Computed values

m-hafnium dioxide, lead atom occupying a hafnium lattice site (Pb_Hf), lowest-energy configuration for each charge state by HSEsol (remark: not checked against measurements) → relaxation volume in charge state 0 3.9 Å³, slope of the defect formation energy versus biaxial strain in the (001) plane (tensile positive) for charge state 0 -61 meV/%, slope of defect formation energy vs. axial tensile strain, uniaxial stress in the [100] direction, q = 0 -18 meV/%
3C-silicon carbide, sodium interstitial (Na_i), at the energy minimum of the migration path by r2SCAN meta-GGA (remark: not checked against measurements) → relaxation volume in charge state +1 with the Fermi level at the valence band maximum 14.7 Å³, relaxation volume of the defect with charge +1, electron chemical potential at the CBM 14.2 Å³